DFT results

## Al5Ga3As4P4 (space group R3m)
DFT (PBEsol) results
bulk modulus B0: 78 GPa

## ordered MgS0.4Se0.6 (space group Imm2)
PET-MAD-S 1.6 (machine-learned potential) results
bulk modulus B0: 51 GPa

## VTa2C3 (space group P4/nmm)
hybrid DFT (HSE06) results
bulk modulus B0: 335 GPa

## AlGa2CuLa (space group I-4m2)
PET-OMat-S (machine-learned potential) results
bulk modulus B0: 79 GPa

## Ta3Co (space group P4/mmm)
PET-OMat-S (machine-learned potential) results
bulk modulus B0: 198 GPa

## In2Al2As3Bi (space group Amm2)
DFT (PBEsol) results
bulk modulus B0: 55 GPa

## rutile tin dioxide (space group P42/mnm)
DFT (r2SCAN) results
bulk modulus B0: 208 GPa
measured: bulk modulus = 212.3 GPa (adiabatic)

## RhBa4AsBr2 (space group P2/m)
DFT (PBEsol) results
bulk modulus B0: 30 GPa

## Sc2Se3 (space group Pnma)
SevenNet-l3i5 (machine-learned potential) results
bulk modulus B0: 70 GPa

## Ca2Rh3Zn (space group R-3m)
PET-MAD-S 1.6 (machine-learned potential) results
bulk modulus B0: 119 GPa

## Y2Fe4SnSi3 (space group Amm2)
DFT (PBEsol) results
remark: doubtful: it relaxed to a cell whose proportions differ from the given one's by over 8%
bulk modulus B0: 142 GPa

## SnCSi (space group P-3m1)
MACE-MPA-0 (machine-learned potential) results
bulk modulus B0: 105 GPa